| compound | symmetry | method | remark | result | experiment |
|---|---|---|---|---|---|
| rhombohedral TmCu3S3 | R-3 | r2SCAN shifted to the HSE06 gap | - | refractive index at long wavelengths 2.79; electronic permittivity 7.80; refractive index at 589 nm 3.07; birefringence at long wavelengths 0.113; birefringence at 589 nm 0.179; onset of direct absorption at 1 per μm 2.74 eV | - |
| Sr3GaN3 | R3m | r2SCAN shifted to the HSE06 gap | - | refractive index at long wavelengths 2.29; electronic permittivity 5.24; refractive index at 589 nm 2.51; birefringence at long wavelengths 0.253; birefringence at 589 nm 0.411; onset of direct absorption at 1 per μm 2.27 eV | - |
| monoclinic C17H12O3S | P21 | r2SCAN+rVV10 shifted to the HSE06 gap | - | refractive index at long wavelengths 1.97; electronic permittivity 3.87; refractive index at 589 nm 1.71; birefringence at long wavelengths 0.163; birefringence at 589 nm 0.527; onset of direct absorption at 1 per μm 1.93 eV | - |
| rhombohedral Tl2SrCr2O8 | R-3m | r2SCAN shifted to the HSE06 gap | - | refractive index at long wavelengths 2.21; electronic permittivity 4.88; refractive index at 589 nm 2.32; birefringence at long wavelengths 0.001; birefringence at 589 nm 0.012; Abbe number 14 | - |
| tetragonal Fr2VCl6 | I4/mmm | r2SCAN+U+rVV10 shifted to the HSE06 gap | - | refractive index at long wavelengths 1.87; electronic permittivity 3.51; refractive index at 589 nm 1.96; birefringence at long wavelengths 0.033; birefringence at 589 nm 0.042; onset of direct absorption at 1 per μm 2.67 eV | - |
| orthorhombic SrNiPdO4 | Imma | r2SCAN+U shifted to the HSE06 gap | - | refractive index at long wavelengths 2.35; electronic permittivity 5.52; refractive index at 589 nm 2.54; birefringence at long wavelengths 0.217; birefringence at 589 nm 0.288; onset of direct absorption at 1 per μm 2.40 eV | - |
| orthorhombic Al2GeO5 | Cmcm | r2SCAN shifted to the HSE06 gap | - | refractive index at long wavelengths 1.74; electronic permittivity 3.02; refractive index at 589 nm 1.75; birefringence at long wavelengths 0.047; birefringence at 589 nm 0.050; Abbe number 67 | - |
| pyrochlore Nd2Sn2O7 | - | r2SCAN shifted to the HSE06 gap | 4f levels left out | refractive index at long wavelengths 1.97; electronic permittivity 3.89; refractive index at 589 nm 2.01; Abbe number 39; onset of direct absorption at 1 per μm 4.98 eV; calculated onset above band gap 0.53 eV | - |
| monoclinic Sc2Pd2BiSb | Pm | r2SCAN shifted to the HSE06 gap | - | refractive index at long wavelengths 4.23; electronic permittivity 17.9; refractive index at 589 nm 4.46; birefringence at long wavelengths 0.003; birefringence at 589 nm 0.012; onset of direct absorption at 1 per μm 1.09 eV | - |
| Ac2O2(O2) | C2/m | r2SCAN shifted to the HSE06 gap | - | refractive index at long wavelengths 1.91; electronic permittivity 3.63; refractive index at 589 nm 1.93; birefringence at long wavelengths 0.089; birefringence at 589 nm 0.096; Abbe number 47 | - |
| FeGa2O4 | I41/amd | r2SCAN+U shifted to the HSE06 gap | - | refractive index at long wavelengths 1.93; electronic permittivity 3.74; refractive index at 589 nm 1.97; birefringence at long wavelengths 0.015; birefringence at 589 nm 0.017; onset of direct absorption at 1 per μm 3.57 eV | - |
| SrAg3F6 | Cmmm | r2SCAN shifted to the HSE06 gap | - | refractive index at long wavelengths 2.00; electronic permittivity 4.00; refractive index at 589 nm 1.42; birefringence at long wavelengths 0.280; birefringence at 589 nm 0.761; onset of direct absorption at 1 per μm 1.43 eV | - |
| Li2Pd(SO4)2 | P-1 | r2SCAN shifted to the HSE06 gap | - | refractive index at long wavelengths 1.75; electronic permittivity 3.05; refractive index at 589 nm 1.78; birefringence at long wavelengths 0.205; birefringence at 589 nm 0.243; Abbe number 30 | - |
| rhombohedral K2BaPb3O8 | R3m | r2SCAN shifted to the HSE06 gap | - | refractive index at long wavelengths 2.01; electronic permittivity 4.03; refractive index at 589 nm 2.13; birefringence at long wavelengths 0.122; birefringence at 589 nm 0.164; onset of direct absorption at 1 per μm 2.41 eV | - |
| triclinic BiAuCl6 | P-1 | r2SCAN+rVV10 shifted to the HSE06 gap | - | refractive index at long wavelengths 2.17; electronic permittivity 4.69; refractive index at 589 nm 2.29; birefringence at long wavelengths 0.370; birefringence at 589 nm 0.475; Abbe number 10 | - |
| KLiScCl5 | C2/c | r2SCAN+rVV10 shifted to the HSE06 gap | - | refractive index at long wavelengths 1.69; electronic permittivity 2.87; refractive index at 589 nm 1.72; birefringence at long wavelengths 0.018; birefringence at 589 nm 0.020; Abbe number 33 | - |
| monoclinic InAtBr | Cm | r2SCAN shifted to the HSE06 gap+SOC | - | refractive index at long wavelengths 2.32; electronic permittivity 5.37; refractive index at 589 nm 2.60; birefringence at long wavelengths 0.418; birefringence at 589 nm 0.691; onset of direct absorption at 1 per μm 2.68 eV | - |
| orthorhombic NaLiPaTe3 | Cmcm | r2SCAN+rVV10 shifted to the HSE06 gap | - | refractive index at long wavelengths 2.48; electronic permittivity 6.16; refractive index at 589 nm 2.67; birefringence at long wavelengths 0.168; birefringence at 589 nm 0.217; onset of direct absorption at 1 per μm 2.48 eV | - |
| triclinic BaRh2(P2O7)2 | P-1 | r2SCAN shifted to the HSE06 gap | - | refractive index at long wavelengths 1.79; electronic permittivity 3.21; refractive index at 589 nm 1.83; birefringence at long wavelengths 0.073; birefringence at 589 nm 0.087; Abbe number 28 | - |
| rhombohedral SrCa2PuO6 | R3 | r2SCAN shifted to the HSE06 gap | - | refractive index at long wavelengths 1.96; electronic permittivity 3.85; refractive index at 589 nm 2.02; birefringence at long wavelengths 0.028; birefringence at 589 nm 0.036; Abbe number 17 | - |
| tetragonal CaMnO2 | P4/mmm | r2SCAN+U shifted to the HSE06 gap | - | refractive index at long wavelengths 1.96; electronic permittivity 3.86; refractive index at 589 nm 2.01; birefringence at long wavelengths 0.006; birefringence at 589 nm 0.007; Abbe number 30 | - |
| monoclinic ordered Rb0.5Na0.5TlCl2 | P2/m | r2SCAN+rVV10 shifted to the HSE06 gap | - | refractive index at long wavelengths 1.83; electronic permittivity 3.35; refractive index at 589 nm 1.88; birefringence at long wavelengths 0.019; birefringence at 589 nm 0.021; Abbe number 25 | - |
| triclinic C13H12BF2N3 | P-1 | r2SCAN+rVV10 shifted to the HSE06 gap | - | refractive index at long wavelengths 1.90; electronic permittivity 3.61; refractive index at 589 nm 2.11; birefringence at long wavelengths 0.727; birefringence at 589 nm 1.141; onset of direct absorption at 1 per μm 2.68 eV | - |
| Li2InGaO4 | P2/m | r2SCAN shifted to the HSE06 gap | - | refractive index at long wavelengths 1.87; electronic permittivity 3.50; refractive index at 589 nm 1.90; birefringence at long wavelengths 0.068; birefringence at 589 nm 0.072; Abbe number 42 | - |
| monoclinic C6H6Cl2CuN4 | P21 | r2SCAN+rVV10 shifted to the HSE06 gap | - | refractive index at long wavelengths 1.84; electronic permittivity 3.39; refractive index at 589 nm 1.90; birefringence at long wavelengths 0.241; birefringence at 589 nm 0.278; Abbe number 18 | - |
| tetragonal ordered Cs0.25K0.25Na0.5Li3SiO4 | I4/m | r2SCAN shifted to the HSE06 gap | - | refractive index at long wavelengths 1.60; electronic permittivity 2.57; refractive index at 589 nm 1.62; birefringence at long wavelengths 0.010; birefringence at 589 nm 0.011; Abbe number 66 | - |
| Nb2FeNiSn2 | I-42d | r2SCAN shifted to the HSE06 gap | - | refractive index at long wavelengths 4.78; electronic permittivity 22.8; refractive index at 589 nm 6.02; birefringence at long wavelengths 0.043; birefringence at 589 nm 0.970; onset of direct absorption at 1 per μm 1.42 eV | - |
| Li2PdF6 | P42/mnm | r2SCAN shifted to the HSE06 gap | - | refractive index at long wavelengths 1.71; electronic permittivity 2.93; refractive index at 589 nm 1.75; birefringence at long wavelengths 0.078; birefringence at 589 nm 0.087; Abbe number 27 | - |
| monoclinic Ba9La2S12 | C2/m | r2SCAN+rVV10 shifted to the HSE06 gap | - | refractive index at long wavelengths 2.14; electronic permittivity 4.58; refractive index at 589 nm 2.24; birefringence at long wavelengths 0.007; birefringence at 589 nm 0.010; Abbe number 14 | - |
| β-UO2(OH)2 | - | r2SCAN+rVV10 shifted to the HSE06 gap | - | refractive index at long wavelengths 1.81; electronic permittivity 3.29; refractive index at 589 nm 1.84; birefringence at long wavelengths 0.181; birefringence at 589 nm 0.177; Abbe number 38 | refractive index = 1.78 (β, at 589 nm, greatest principal value) |
| C19H19FeN | P21 | r2SCAN+rVV10 shifted to the HSE06 gap | - | refractive index at long wavelengths 1.76; electronic permittivity 3.11; refractive index at 589 nm 1.80; birefringence at long wavelengths 0.119; birefringence at 589 nm 0.136; Abbe number 32 | - |
| tetragonal SrEuCu2Se2F2 | P4mm | r2SCAN shifted to the HSE06 gap | - | refractive index at long wavelengths 2.29; electronic permittivity 5.25; refractive index at 589 nm 2.43; birefringence at long wavelengths 0.124; birefringence at 589 nm 0.178; onset of direct absorption at 1 per μm 2.64 eV | - |